Computed values

We ran harmonic transition-state theory on optB88-vdW//rev-vdW-DF2 on the reaction HfI4* + SiCl3* → HfI3* + SiCl3I* on Si-terminated HfSi(210) (axes b < c < a) (remark: the same calculation in rev-vdW-DF2 missed its lab check on barriers; close to its periodic image, so may depend on the cell's size; the barrier may be too low, as DFT didn't follow the whole path; a much lower path may exist) and found that its log10 of the forward rate constant in s⁻¹ at 200 °C, per site at unit coverages is -4.9, its log10 of the forward rate constant in s⁻¹ at 300 °C, per site at unit coverages is -1.8 and its log10 of the forward rate constant in s⁻¹ at 400 °C, per site at unit coverages is 0.3.